We ran r²SCAN ΔSCF on r²SCAN+rVV10 geometries on a Si atom (in Cl4Si2; bonded to 2 Cl and Si, and to O of the surface) of reacted Si2Cl6 (split into Cl4Si2 (on O and Ru) and 2 × Cl (on Ru)) on O-precovered Ru(0001) (0.25 ML, hcp sites, 2×2) (coverage 0.99 × 10¹⁴ cm⁻²) (remark: its lab check passed, but had no case like this; other products may be lower) and found that its E_B(Si 2p3/2) (E_F = 0, calibrated to one experimental line) is 101.40 eV.